Crystal & Symmetry & Method & Result & expt. \\
\hline
KRu2O6 & P-31m & HSE06 hybrid DFT & theoretical minimum vertical gap between the valence and conduction bands 0.57 eV & - \\
K$_2$CdTe$_2$ & Ibam & HSE06 hybrid DFT & theoretical minimum vertical gap between the valence and conduction bands 2.74 eV; theoretical band gap with SOC 2.48 eV; theoretical SOC-corrected minimum direct gap 2.48 eV & - \\
Mg2RuH6 & Fm-3m & HSE06 hybrid DFT & theoretical minimum vertical gap between the valence and conduction bands 4.53 eV; theoretical band gap with SOC 4.47 eV & - \\
Tl$_2$B$_2$Se$_7$ & C2/c & HSE06 hybrid DFT & theoretical minimum vertical gap between the valence and conduction bands 2.10 eV; theoretical band gap with SOC 1.98 eV; theoretical SOC-corrected minimum direct gap 2.04 eV & - \\
BaCuIrO5 & P-1 & HSE06 hybrid DFT & theoretical minimum vertical gap between the valence and conduction bands 1.29 eV & - \\
Pb$_2$NiPdO$_6$ & R3 & r2SCAN+U & theoretical minimum vertical gap between the valence and conduction bands 0.50 eV; theoretical band gap with SOC 0.42 eV & - \\
Al2SbP & P-4m2 & HSE06 hybrid DFT & theoretical minimum vertical gap between the valence and conduction bands 1.23 eV; theoretical band gap with SOC 1.05 eV; theoretical SOC-corrected minimum direct gap 1.05 eV & - \\
KCeFeS$_3$ & Cmcm & HSE06 hybrid DFT & theoretical minimum vertical gap between the valence and conduction bands 1.16 eV & - \\
C$_{10}$H$_9$ClN$_4$S & P$\bar{1}$ & HSE06 hybrid DFT & theoretical minimum vertical gap between the valence and conduction bands 3.09 eV; theoretical band gap with SOC 3.02 eV & - \\
Y$_2$GeAt$_2$ & R$\bar{3}$m & HSE06 hybrid DFT & theoretical minimum vertical gap between the valence and conduction bands 1.05 eV; theoretical band gap with SOC 0.15 eV; theoretical SOC-corrected minimum direct gap 1.00 eV & - \\
Ti$_3$Pt$_4$Sb$_4$ & I$\bar{4}$2m & HSE06 hybrid DFT & theoretical minimum vertical gap between the valence and conduction bands 1.71 eV; theoretical band gap with SOC 1.36 eV; theoretical SOC-corrected minimum direct gap 1.61 eV & - \\
Ba$_3$PtO$_4$ & I4/mmm & HSE06 hybrid DFT & theoretical minimum vertical gap between the valence and conduction bands 3.07 eV; theoretical band gap with SOC 2.89 eV; theoretical SOC-corrected minimum direct gap 2.89 eV & - \\
W3MoTe6Se2 & P3m1 & HSE06 hybrid DFT & theoretical minimum vertical gap between the valence and conduction bands 0.60 eV; theoretical band gap with SOC 0.31 eV; theoretical SOC-corrected minimum direct gap 0.31 eV & - \\
ordered Rb$_{0.25}$K$_{0.75}$NO$_3$ & R32, #155 & HSE06 hybrid DFT & theoretical minimum vertical gap between the valence and conduction bands 5.21 eV; theoretical band gap with SOC 5.11 eV & - \\
LiICl$_4$ & P2$_1$/c & r2SCAN+rVV10 & theoretical minimum vertical gap between the valence and conduction bands 2.47 eV; theoretical band gap with SOC 2.35 eV & - \\
C$_{12}$H$_{10}$Cl$_2$N$_2$Zn & P$\bar{1}$ & HSE06 hybrid DFT & theoretical minimum vertical gap between the valence and conduction bands 2.96 eV; theoretical band gap with SOC 2.84 eV & - \\
LaCrTaO$_6$ & P$\bar{3}$1c & HSE06 hybrid DFT & theoretical minimum vertical gap between the valence and conduction bands 2.45 eV; theoretical band gap with SOC 2.25 eV & - \\
MgCr$_2$O$_6$ & C2/m & HSE06 hybrid DFT & theoretical minimum vertical gap between the valence and conduction bands 3.04 eV & - \\
PaI$_4$Cl & I4/m & HSE06 hybrid DFT & theoretical minimum vertical gap between the valence and conduction bands 2.43 eV; theoretical band gap with SOC 2.00 eV; theoretical SOC-corrected minimum direct gap 2.08 eV & - \\
K$_5$TcO$_6$ & C2/m & HSE06 hybrid DFT & theoretical minimum vertical gap between the valence and conduction bands 2.91 eV; theoretical band gap with SOC 2.87 eV & - \\
C$_7$H$_7$LaN$_2$O$_8$ & P$\bar{1}$ & HSE06 hybrid DFT & theoretical minimum vertical gap between the valence and conduction bands 4.46 eV; theoretical band gap with SOC 4.42 eV & - \\
CdTe & Pmmn & HSE06 hybrid DFT & theoretical minimum vertical gap between the valence and conduction bands 1.69 eV; theoretical band gap with SOC 1.40 eV; theoretical SOC-corrected minimum direct gap 1.40 eV & CdTe (phase not stated): band gap = 1.5 eV (rounded value); CdTe (sphalerite, F-43m): band gap = 1.5 eV (at Γ) \\
Ba6CeO8 & Fm-3m & r2SCAN meta-GGA & theoretical minimum vertical gap between the valence and conduction bands 2.66 eV & - \\
K2MgTe2 & Ibam & HSE06 hybrid DFT & theoretical minimum vertical gap between the valence and conduction bands 3.41 eV; theoretical band gap with SOC 3.16 eV; theoretical SOC-corrected minimum direct gap 3.16 eV & - \\
CaCeO2Te & I4mm & HSE06 hybrid DFT & theoretical minimum vertical gap between the valence and conduction bands 1.14 eV; theoretical band gap with SOC 0.78 eV; theoretical SOC-corrected minimum direct gap 0.78 eV & - \\
YScCr$_2$O$_6$ & R3 & HSE06 hybrid DFT & theoretical minimum vertical gap between the valence and conduction bands 4.68 eV & - \\
LiZrNiAl & F-43m & r2SCAN meta-GGA & theoretical minimum vertical gap between the valence and conduction bands 1.10 eV & - \\
LiPtF$_6$ & P$\bar{3}$1c & HSE06 hybrid DFT & theoretical minimum vertical gap between the valence and conduction bands 1.23 eV & - \\
K$_2$PaU$_2$Se$_6$ & C2/m & HSE06 hybrid DFT & theoretical minimum vertical gap between the valence and conduction bands 0.96 eV & - \\
Bi$_6$SiTe$_{10}$ & R$\bar{3}$m & HSE06 hybrid DFT & theoretical minimum vertical gap between the valence and conduction bands 0.91 eV; theoretical band gap with SOC 0.00 eV & - \\
LiBaAlF6 & P21/c & HSE06 hybrid DFT & theoretical minimum vertical gap between the valence and conduction bands 9.89 eV; theoretical band gap with SOC 9.86 eV & - \\
KUO$_2$S & P4mm & HSE06 hybrid DFT & theoretical minimum vertical gap between the valence and conduction bands 3.05 eV & - \\